| Formula | Space group | Functional | Shear modulus [GPa] | Young's modulus [GPa] |
|---|---|---|---|---|
| ordered Ba0.5Ca0.5Cl2 | No. 13 | r2SCAN+rVV10 | 13 | 33 |